DFT results

With r²SCAN+rVV10, we obtain for C₁₄H₁₅NO₄ (C2/c) a cell volume per atom of 8.9 Å^3/atom.